With AM05, we obtain for MnPdNi₂ (C2/m) a net magnetization of 1.24 μB/atom.